Calculated properties

HSE06 on r²SCAN geometries predicts that an O atom (bonded to 1 In, 1 Ga and 1 Zn; 2.40 Å from the defect) at an O vacancy (charge 0; the missing O was bonded to 1 In, 1 Ga and 1 Zn; nearest metals Zn at 1.7 Å, In at 1.7 Å, Ga at 2.8 Å, In at 3.1 Å and Ga at 3.3 Å) in low-density amorphous structure of InGaZnO4 at 5.24 grams per cubic centimetre (remark: such values missed their lab check; a learned potential made the glass) has a ¹⁷O quadrupolar coupling constant C_Q of 4.85 MHz.